Computed values

clean TiN(100) surface, reaction ZnEt2 → ZnEt* + Et* (ZnEt2 = diethylzinc) at a full inhibitor layer of aniline (bound by aniline → C6H6N* + ½ H2; 4.5 per nm²), less one molecule per cell,, 1.78 nm² cell, gas at 10 Pa; transition-state theory on rev-vdW-DF2//r²SCAN+rVV10 (remark: not checked against measurements; its electronic state is in doubt; with estimated vibrations); Arrhenius activation energy of the surface reaction starting from the adsorbed state at 250 °C 0.64 eV; log10 of the rate constant from the adsorbed state in s⁻¹ at 250 °C 7.1; log10 of the gross forward rate per site in s⁻¹ at 250 °C, not corrected for the reverse reaction 0.3
bare NiSi(010), in the setting Pnma, whose b is the shortest axis, reaction Hf(NEtMe)4 → HfC9H24N3* + C3H8N* (Hf(NEtMe)4 = tetrakis(ethylmethylamido)hafnium), 2.26 nm² cell, gas at 10 Pa; transition-state theory on optB88-vdW//r²SCAN+rVV10 (remark: r2SCAN+rVV10 missed its lab check on sticking probabilities; the slab has a lower form); Arrhenius activation energy of the surface reaction starting from the adsorbed state at 250 °C 0.13 eV; log10 of the rate constant from the adsorbed state in s⁻¹ at 250 °C 12.0; log k_b (base 10, backward reaction, s⁻¹) at 250 °C 7.3; log10 of the fraction of impinging molecules that react at 250 °C 0.0
wurtzite CoO(0001) with 5.7 bridging OH per nm² (a model of cobalt's native oxide), carrying the product of O-H* + Mo(NtBu)2(NMe2)2 → O-Mo(NtBu)2(NMe2)* + HNMe2, reaction Mo(NtBu)2(NMe2)* + H2 → MoH(NtBu)2* + HNMe2, 1.40 nm² cell, gas at 10 Pa; transition-state theory on HSE06-D3(BJ)//r²SCAN+rVV10 (remark: not checked against measurements; the reference surface relaxed to a lower form; with estimated vibrations); Arrhenius activation energy of the surface reaction starting from the adsorbed state at 250 °C 1.14 eV; log10 of the rate constant from the adsorbed state in s⁻¹ at 250 °C -0.8; log k_b (base 10, backward reaction, s⁻¹) at 250 °C -0.5; E_a,des of the gaseous product at 250 °C (Arrhenius) 1.03 eV; base-10 logarithm of the product desorption rate constant in s⁻¹ at 250 °C 8.1; log10 of the fraction of impinging molecules that react at 250 °C -13.2
amorphous Al2O3 with 7.2 OH per nm², reaction O-H* + MoCl5 → O-MoCl4* + HCl at a full inhibitor layer of acetylacetone (enol) (bound by Hacac + OH* → C5H7O2* + H2O; 3.6 per nm²), less one molecule per cell,, 1.11 nm² cell, gas at 10 Pa; transition-state theory on optB88-vdW//r²SCAN+rVV10 (remark: not checked against measurements; from a constrained structure, not a true saddle; one patch of a glass that a learned potential made; the slab has a lower form; the top may be a constrained point on the way into the layer; with estimated vibrations); Arrhenius activation energy of the surface reaction starting from the adsorbed state at 400 °C 0.38 eV; log10 of the rate constant from the adsorbed state in s⁻¹ at 400 °C 9.2; log10 of the fraction of impinging molecules that react at 400 °C -1.6
amorphous HfO2 with 6.7 OH per nm², reaction O-H* + ZrCl4 → O-ZrCl3* + HCl at a full inhibitor layer of butanethiol (bound by BuSH + OH* → C4H9S* + H2O; 3.3 per nm²), less one molecule per cell,, 1.19 nm² cell, gas at 10 Pa; transition-state theory on ωB97M-V//r²SCAN+rVV10 (remark: not checked against measurements; an unconfirmed saddle; one patch of a glass that a learned potential made; with estimated vibrations); Arrhenius activation energy of the surface reaction starting from the adsorbed state at 250 °C 1.07 eV; log10 of the rate constant from the adsorbed state in s⁻¹ at 250 °C 2.8; log k_b (base 10, backward reaction, s⁻¹) at 250 °C 11.8; log10 of the fraction of impinging molecules that react at 250 °C 0.0
β-Si3N4(0001) with 6.0 × 10¹⁴ cm⁻² OH and 6.0 × 10¹⁴ cm⁻² NH, reaction O-H* + MoCl5 → O-MoCl4* + HCl at a full inhibitor layer of bis(dimethylamino)dimethylsilane (bound by SiMe2(NMe2)2 + H* → SiC4H12N* + C2H7N; 2.0 per nm²), 1.50 nm² cell, gas at 10 Pa; transition-state theory on optB88-vdW//r²SCAN+rVV10 (remark: not checked against measurements; the slab has a lower form; with estimated vibrations); Arrhenius activation energy of the surface reaction starting from the adsorbed state at 400 °C 2.30 eV; log10 of the rate constant from the adsorbed state in s⁻¹ at 400 °C -5.1; log10 of the fraction of impinging molecules that react at 400 °C -16.8
clean cobalt (0001) surface, reaction Mo(NtBu)2(NMe2)2 → Mo(NtBu)(NMe2)2* + NtBu* (Mo(NtBu)2(NMe2)2 = bis(tert-butylimido)bis(dimethylamido)molybdenum), 1.47 nm² cell, gas at 10 Pa; transition-state theory on rev-vdW-DF2//r²SCAN+rVV10 (remark: this method missed its lab check on sticking probabilities; a higher saddle may lie on the way); Arrhenius activation energy of the surface reaction starting from the adsorbed state at 250 °C 0.07 eV; log10 of the rate constant from the adsorbed state in s⁻¹ at 250 °C 11.4; log k_b (base 10, backward reaction, s⁻¹) at 250 °C -0.4; log10 of the fraction of impinging molecules that react at 250 °C 0.0
clean copper (111) surface, reaction [C2H3O2]* + Ru(chd)(CO)3 → [C2H3O2]Ru(chd)(CO)2* + CO (Ru(chd)(CO)3 = tricarbonyl(1,3-cyclohexadiene)ruthenium) at a full inhibitor layer of acetic acid (bound by AcOH → C2H3O2* + ½ H2; 6.7 per nm²), 1.48 nm² cell, gas at 10 Pa; transition-state theory on rev-vdW-DF2//r²SCAN+rVV10 (remark: not checked against measurements; an unconfirmed saddle; with estimated vibrations); Arrhenius activation energy of the surface reaction starting from the adsorbed state at 250 °C 2.06 eV; log10 of the rate constant from the adsorbed state in s⁻¹ at 250 °C -5.8; log k_b (base 10, backward reaction, s⁻¹) at 250 °C 6.8; log10 of the fraction of impinging molecules that react at 250 °C -21.8